formula, method, shortest nearest-neighbour distance across the interface [angstrom], interfacial dipole energy [eV]
Ti2O (10-10) deposited on AlGa3N4 (010) [wurtzite (11-20)], r2SCAN+rVV10, 1.86, -0.33